First-principles data

Formula; Case; Theory; Remark; Reaction energy of filling the O vacancy (negative if favourable) (from ½N2, charge 0 when empty and -1 when filled, Fermi level at the conduction band minimum) [eV]; Reaction energy of filling the O vacancy (negative if favourable) (from ½N2, charge +2 when empty and -1 when filled, Fermi level at the conduction band minimum) [eV]
amorphous InGaZnO4 (quenching rate = 3 K/ps) with one O atom replaced by N; original O-site coordination: 1 Ga + 2 In at 1.84, 2.06 and 2.12 Å, respectively; DD-PBE0; "a learned potential made the glass; not checked against measurements, and a related check on crystals missed; one site in one model"; -0.37; -1.32